Simulation summary

| Formula | Symmetry | System | Method | N(E) within ~0.2 eV of EF [states/eV per atom] |
|---|---|---|---|---|
| face-centered cubic rhodium | - | (110) face, thickness t = 8.0 Å | DFT-LDA | 1.611 |
| monoclinic molybdenum diphosphide | #12 | (100) face, thickness t = 11.1 Å | GGA-PBE | 0.378 |
| orthorhombic V3GeN | #63 | (110) face, thickness t = 8.6 Å | GGA-PBEsol | 0.875 |
| GaAl2 | - | (001) film, about 9 Å thick ({111} on the underlying cubic axes), with Cd for the outermost Al | DFT-LDA | 0.358 |